Calculated properties

rhombohedral BaHfF6 (No. 166); r2SCAN+D3(BJ)-ATM; electron effective mass m* 1.00 m₀
trigonal CaCu2Se2 (No. 164); DFT-PBEsol; electron effective mass m* 0.10 m₀
cubic Na3SbS4 (No. 215); DFT-r2SCAN (remark: doubtful); electron effective mass m* 0.43 m₀
tetragonal KNaCdTe2 (No. 119); r2SCAN+D3(BJ); electron effective mass m* 0.18 m₀